Simulation summary

monoclinic CaSc2Se4 [#10], CB electrons by r2SCAN+SOC (remark: The undoped crystal's own electrons and holes change the coefficient by 10 μV/K or more up to 10¹⁸ per cm³ at 900 K, and the second set's often at heavier doping and lower temperature too. Those values hang on the gap, and on giving electrons and holes the same relaxation time. r2SCAN usually makes a gap too narrow. HSE06 gives these bands a gap of 1.42 eV) → thermoelectric power (TEP) at 600 K with doping of 1e+18 per cubic centimetre -579 μV/K, thermoelectric power (TEP) at 600 K with doping of 1e+19 per cubic centimetre -383 μV/K, thermoelectric power (TEP) at 600 K with doping of 1e+20 per cubic centimetre -202 μV/K, thermoelectric power (TEP) at 600 K with doping of 1e+21 per cubic centimetre -76 μV/K
K4P3 [Cmcm], electrons by HSE06+SOC → thermoelectric power (TEP) at 600 K with doping of 1e+18 per cubic centimetre 0 μV/K, thermoelectric power (TEP) at 600 K with doping of 1e+19 per cubic centimetre 0 μV/K, thermoelectric power (TEP) at 600 K with doping of 1e+20 per cubic centimetre 0 μV/K, thermoelectric power (TEP) at 600 K with doping of 1e+21 per cubic centimetre 5 μV/K